Calculated properties

VW (Fd-3m, no. 227) by DFT-PBEsol => cell volume per atom 14.3 Å^3/atom
K3Gd(BO3)2 (012) surface (Pnma, no. 62) by DFT-r2SCAN => surface energy σ 0.69 J m-2
BiAsO4 (P21/c) by DFT-r2SCAN => calculated density 7.14 g/cc, E_hull (compound itself excluded from the hull) -135 meV per atom, E_coh 4.14 eV/atom [experimental value: density 7.14 g/cm³ (monoclinic, 298 K)]
Y2Hf3 (Cmcm, no. 63) by DFT-r2SCAN => calculated density 8.79 g/cc, E_hull (compound itself excluded from the hull) 65 meV per atom, E_coh 5.40 eV/atom, density of states at the Fermi level 0.62 per eV per atom
BeAl2C2 (100) surface (P-4m2, no. 115) by DFT-r2SCAN => ionization potential 4.55 eV
TiTaC2 (R-3m) by r²SCAN, with faces that a learned potential relaxed and DFT didn't => energy of formation of a 5 nm nanocrystal based on surface slabs optimised with an ML potential instead of DFT -0.687 eV/atom
VWC2 (P6_3/mmc, no. 194) by DFT-r2SCAN => net spin moment 0.01 μ_B/atom
RbSc3Th2Se6 (P-3m1) by DFT-r2SCAN => formation enthalpy -1.78 eV/atom
Li3BiZn2O6 (P3112), (2-1-14) surface by r²SCAN+rVV10 => ionization potential 5.65 eV
ScMg2Rh2 (I4/mmm, no. 139) by DFT-r2SCAN => calculated density 5.93 g/cc, E_hull (compound itself excluded from the hull) 4 meV per atom, E_coh 4.36 eV/atom, density of states at the Fermi level 0.35 per eV per atom
Sc2In2N (R-3m, no. 166) by DFT-r2SCAN => computed bandgap 0.00 eV
MgPdSe2 (P4_2/mmc, no. 131) by DFT-r2SCAN => calculated density 4.95 g/cc, E_hull (compound itself excluded from the hull) 155 meV per atom, E_coh 3.49 eV/atom